Computed values

Calculations on rhombohedral Sn₂Hg₃Se₂Te₃ (R3m, rhombohedral) with MACE-MPA-0 (machine-learned potential) yield a wavenumber of the lowest-lying optical phonon at the Brillouin zone centre (negative if imaginary) of -39.85 cm^-1.